DFT results

Calculations on monoclinic Ta2P2TeSe in C2 with HSE06 yield a computed electronic band gap of 0.00 eV.
Calculations on monoclinic Y4N2Br3Cl3 in Cm with MS1 yield a computed electronic band gap of 2.38 eV.
With HISS, we obtain for monoclinic VNbW2C2 in Pm (keeping the TaNbW2C2 lattice) a computed electronic band gap of 0.00 eV.
Calculations on rhombohedral BP (boron monophosphide) in R-3m with B1WC yield a computed electronic band gap of 1.57 eV. When BP (adamantine, F-43m) is measured, the band gap is 2.0 eV (300 K).
Calculations on rhombohedral Pb3GeSi10 in R3m (keeping the Sn3GeSi10 lattice) with HSE06 yield a computed electronic band gap of 0.00 eV.
With optB86b-vdW, we obtain for orthorhombic MgHg2Se3 in Cmc21 a computed electronic band gap of 0.21 eV.
Calculations on monoclinic CsSbN in C2/m with TM yield a computed electronic band gap of 0.00 eV.
With PBEsol, we obtain for tetragonal Sc2GaAlN4 in P4mm a computed electronic band gap of 0.23 eV.